Calculated properties

Crystal  Space group  Functional  Remark  Logarithmic derivative of the magnetic moment with respect to volume  Bulk modulus (K) [GPa]
tetragonal CrMnCuAu  I-4m2  r2SCAN meta-GGA  -  0.55  121
tetragonal SmMn2Ge2  I4/mmm  r2SCAN meta-GGA  4f moments left out  0.64  84.0
pentlandite-type Co8FeS8  -  r2SCAN meta-GGA  -  9.97  145
cubic Mn2VGe  Fm-3m  r2SCAN meta-GGA  -  0.99  109
tetragonal SrLa2Au  P4mm  r2SCAN meta-GGA  -  2.67  25.1
hexagonal Gd2In  P63/mmc  r2SCAN meta-GGA  -  0.03  53.6
orthorhombic MnFeAlSi  Pmmm  r2SCAN meta-GGA  -  1.04  145
orthorhombic Ba3Sr2Mg3  Immm  r2SCAN meta-GGA  -  0.44  14.5
monoclinic Sc8Cu2In  C2/m  r2SCAN meta-GGA  -  1.81  66.9
NbV2Pt  Ama2  r2SCAN meta-GGA  -  3.41  207
monoclinic La4Sn2O  P21/m  r2SCAN meta-GGA  -  0.44  46.8
hexagonal Sm2Mn12P7  P-6  r2SCAN meta-GGA  4f moments left out  1.16  88.5